We ran PBEsol+U on SrNiTeO$_6$ (P312) ((0001) biaxial strain, ε = +3.6%) and found that its calculated bandgap is 1.36 eV.